First-principles data

Crystal; Space group; Theory; CdSnP₂–CdPbP₂ mixing energy (I4̄2d endmembers as reference) [meV per atom]
Cd2SnPbP4; I-4; LAK; 0.899